Computed values

Within rev-vdW-DF2, the point defect Bi_{Ag}^{0} in Ag1 Bi2 Cu1 In2 [F222, orthorhombic] (36-atom simulation cell) is found to have a density of states within about 0.4 eV of the Fermi energy of 0.381 states/eV per atom.